According to hybrid DFT (HSE06), the (1 0 0) facet of potassium aurate(III) (#63) (thickness t = 4.3 Å) has a calculated band gap of 3.46 eV.

According to r2SCAN+D3(BJ), ordered BeHg0.5Zn0.5Se2 (#8) has a static dielectric constant of 11.2.

According to DFT (r2SCAN), a neutral Ge vacancy (V_Ge) (next to 3 Ir) in PdIrMg4Ge2 (#187) (supercell of 32 atoms) has a mean outward shift of the defect site's first shell of neighbours of 0.164 Å and a largest shift of a host atom of 0.284 Å.

According to DFT (PBEsol), the (1 0 0) facet of Y2Ge5 (#59) (thickness t = 5.8 Å) has a work function of 3.82 eV.

At the vdW-DF2 level, the (0001) facet of NiCo2Nb (#166) (thickness t = 12.3 Å) (remark: doubtful: it includes the strain energy of another functional's geometry) shows a surface energy of 2.13 J/m².

According to rVV10, S incorporated on the Te sublattice (S_Te) (next to 1 Ga and 2 In) in ordered In0.125Ga0.875Te0.25Se0.75 (#1) (site fraction 1/4) has a substitution energy of -1.01 eV.

According to DFT (r2SCAN), the (11-20) facet of VTa3N4 (#187) (thickness t = 5.8 Å) has a mean distance to the nearest neighbour of 2.062 Å, a distance between the film's outermost nuclei of 4.258 Å and a shortest distance between two atoms of 1.956 Å.

At the DFT-LDA level, a neutral Mn vacancy (V_Mn) in Cu2Rh5Mn (#139) (supercell of 32 atoms) shows a density of states within about 0.4 eV of the Fermi level of 1.236 states/eV per atom, a spin polarisation near the Fermi level of 17.06 %, a net spin moment of the cell of 5.863 μB and a largest spin moment on one atom of 2.518 μB.